Calculated properties

a learned potential, on a structure that the potential relaxed and DFT didn't predicts that Ni2Zn3Sn2 (P63/mmc) has a volume by a learned potential, on a structure that it relaxed and DFT didn't of 17.47 Å³ per atom, a formation energy by a learned potential, on a structure that it relaxed and DFT didn't of -0.118 eV per atom and an energy above rivals by a learned potential, on a structure that it relaxed and DFT didn't of 114 meV per atom.